Simulation summary

orthorhombic Hf0.5Zr0.5O2(100) on amorphous SiO2, Si atom (bonded to 4 O at 1.53 to 1.78 Å; 2.6 Å from the defect's centre; 3.3 Å into the amorphous SiO2 from the interface) at an O vacancy (charge +2; 3.0 Å into the amorphous SiO2 from the interface) in a stack by PBEsol ΔSCF on HSE06 geometries (remark: atoms' shifts narrowly missed their lab check; one small model of the interface; the alloy is an ordered stand-in; the frozen core made Si's shifts 12% too large in test molecules) => ΔBE(Si 2p) vs. the interior mean of defect-free amorphous SiO2 1.72 eV, Si 2p core-level shift in the initial-state approximation, relative to the average for atoms inside the amorphous SiO2 in the absence of the defect 1.89 eV, core-hole relaxation contribution to the Si 2p chemical shift vs. the defect-free a-SiO2 interior average -0.17 eV
GaN with SiO2 films on its polar faces, Si atom (bonded to 3 O at 1.57 to 1.67 Å and 1 N at 1.80 Å; 2.1 Å from the defect's centre; 1.1 Å into the amorphous SiO2 from the interface at the N face (000-1) of GaN) at an O vacancy (charge +2; 1.3 Å into the amorphous SiO2 from the interface at the N face (000-1) of GaN) in a stack by HSE06 ΔSCF (remark: atoms' shifts narrowly missed their lab check; one small model of the interface; includes a wider rearrangement of the stack; the frozen core made Si's shifts 12% too large in test molecules) => ΔBE(Si 2p) vs. the interior mean of defect-free amorphous SiO2 0.07 eV
SiO2/Si(111), Si atom (bonded to 4 O at 1.60 to 1.63 Å; 3.7 Å from the defect's centre; 1.7 Å into the amorphous SiO2 from the interface) at interstitial H (charge 0; spin moment 1 μB; 2.0 Å into the amorphous SiO2 from the interface) in a stack by HSE06 ΔSCF (remark: atoms' shifts narrowly missed their lab check; one small model of the interface; the mean of any spin-split line; a bond of the stack has broken; the frozen core made Si's shifts 12% too large in test molecules) => ΔBE (Si 2p, same atom, with defect minus without) 0.01 eV
pseudomorphic Si0.5Ge0.5/Si(001), Si atom (bonded to 3 Si at 2.33 to 2.35 Å and 1 Ge at 2.38 Å; 3.0 Å from the defect's centre; 0.7 Å into the Si0.5Ge0.5 from the interface) at interstitial H (charge +1; at the interface) in a stack by r²SCAN ΔSCF on HSE06 geometries (remark: atoms' shifts narrowly missed their lab check; one small model of the interface; the frozen core made Si's shifts 12% too large in test molecules) => Si 2p core-level shift relative to the mean binding energy inside defect-free Si0.5Ge0.5 0.30 eV
amorphous HfO2 on amorphous SiO2, Si atom (bonded to 1 H at 1.49 Å and 3 O at 1.60 to 1.63 Å; bonded to the added H; 1.3 Å into the amorphous SiO2 from the interface) at an O vacancy with added H (charge +1; at the interface) in a stack by HSE06 ΔSCF (remark: atoms' shifts narrowly missed their lab check; one small model of the interface; the frozen core made Si's shifts 12% too large in test molecules) => ΔBE(Si 2p) vs. the interior mean of defect-free amorphous SiO2 0.37 eV
nitrided SiO2 on the polar faces of 4H-SiC, Si atom (bonded to 1 H at 1.74 Å and 4 C at 1.90 to 1.98 Å; bonded to the added H; 3.2 Å into the 4H-SiC from the interface at the Si face (0001) of 4H-SiC) at interstitial H (charge -1; 2.5 Å into the 4H-SiC from the interface at the Si face (0001) of 4H-SiC) in a stack by HSE06 ΔSCF (remark: atoms' shifts narrowly missed their lab check; one small model of the interface; the frozen core made Si's shifts 12% too large in test molecules) => ΔBE (Si 2p, same atom, with defect minus without) -0.58 eV
SiO2/Si3N4, Si atom (bonded to 3 O at 1.60 to 1.62 Å and 1 N at 1.69 Å; 4.2 Å from the defect's centre; 0.4 Å into the amorphous SiO2 from the interface) at interstitial O (charge 0; 0.5 Å into the amorphous Si3N4 from the interface) in a stack by r²SCAN ΔSCF on HSE06 geometries (remark: atoms' shifts narrowly missed their lab check; one small model of the interface; the frozen core made Si's shifts 12% too large in test molecules; includes this model's interface dipole) => ΔBE(Si 2p) vs. the interior mean of defect-free amorphous Si3N4 0.68 eV
SiO2/Si0.75Ge0.25(001) system with the in-plane lattice parameter fixed to that of Si, Si atom (bonded to 3 O at 1.62 to 1.65 Å and 1 Si at 2.56 Å; 1.3 Å from the defect's centre; 1.7 Å into the amorphous SiO2 from the interface) at an O vacancy (charge 0; 2.2 Å into the amorphous SiO2 from the interface) in a stack by HSE06 ΔSCF (remark: atoms' shifts narrowly missed their lab check; one small model of the interface; the alloy is an ordered stand-in; the frozen core made Si's shifts 12% too large in test molecules; includes this model's interface dipole) => Si 2p core-level shift relative to the mean binding energy inside defect-free Si0.75Ge0.25 3.20 eV
HfO2/SiO2 on Si0.75Ge0.25(001) strained to Si, Si atom (bonded to 3 Si at 2.30 to 2.34 Å and 1 Ge at 2.37 Å; 4.1 Å from the defect's centre; 6.0 Å into the Si0.75Ge0.25 from the Si0.75Ge0.25/SiO2 interface at the channel's upper face) at C on Si's site with added H (charge -1; 3.0 Å into the Si0.75Ge0.25 from the Si0.75Ge0.25/SiO2 interface at the channel's upper face) in a stack by r²SCAN ΔSCF on HSE06 geometries (remark: atoms' shifts narrowly missed their lab check; one small model of the interface; the alloy is an ordered stand-in; the frozen core made Si's shifts 12% too large in test molecules) => Si 2p core-level shift relative to the mean binding energy inside defect-free Si0.75Ge0.25 -0.58 eV
HfO2 on Si(001) with an interfacial SiO2 layer, Si atom (bonded to 4 O at 1.60 to 1.63 Å; 3.9 Å from the defect's centre; 1.7 Å into the amorphous SiO2 from the SiO2/HfO2 interface nearest the channel's upper face) at interstitial O (charge 0; 1.1 Å into the amorphous SiO2 from the Si/SiO2 interface at the channel's upper face) in a stack by HSE06 ΔSCF (remark: atoms' shifts narrowly missed their lab check; one small model of the interface; atoms move off their sites; the frozen core made Si's shifts 12% too large in test molecules) => ΔBE (Si 2p, same atom, with defect minus without) -0.05 eV
Si4O5N2/Si(001), Si atom (bonded to 1 H at 1.50 Å and 3 Si at 2.36 to 2.43 Å; bonded to the added H; 0.8 Å into the Si from the interface) at an O vacancy with added H (charge +1; 0.1 Å into the Si from the interface) in a stack by HSE06 ΔSCF (remark: atoms' shifts narrowly missed their lab check; one small model of the interface; the frozen core made Si's shifts 12% too large in test molecules) => ΔBE (Si 2p, same atom, with defect minus without) -0.29 eV
Al0.25Ga0.75N with Si3N4 films on its polar faces, Si atom (bonded to 4 N at 1.69 to 1.81 Å; 1.7 Å from the defect's centre; 3.0 Å into the amorphous Si3N4 from the interface at the N face (000-1) of Al0.25Ga0.75N) at an N vacancy (charge +3; 4.0 Å into the amorphous Si3N4 from the interface at the N face (000-1) of Al0.25Ga0.75N) in a stack by PBEsol ΔSCF on HSE06 geometries (remark: atoms' shifts narrowly missed their lab check; one small model of the interface; the frozen core made Si's shifts 12% too large in test molecules) => ΔBE(Si 2p) vs. the interior mean of defect-free amorphous Si3N4 1.04 eV, Si 2p core-level shift in the initial-state approximation, relative to the average for atoms inside the amorphous Si3N4 in the absence of the defect 1.07 eV, core-hole relaxation contribution to the Si 2p chemical shift vs. the defect-free a-Si3N4 interior average -0.03 eV
Si3N4 on Si(001), Si atom (bonded to 1 N at 1.78 Å and 3 Si at 2.36 to 2.55 Å; 2.5 Å from the defect's centre; 1.5 Å into the Si from the interface) at a Si vacancy (charge -1; spin moment 1 μB; 3.8 Å into the Si from the interface) in a stack by r²SCAN ΔSCF on HSE06 geometries (remark: atoms' shifts narrowly missed their lab check; one small model of the interface; the mean of any spin-split line; atoms move off their sites; the frozen core made Si's shifts 12% too large in test molecules) => Si 2p core-level binding-energy shift ΔE_B from the average peak position inside the pristine silicon 0.17 eV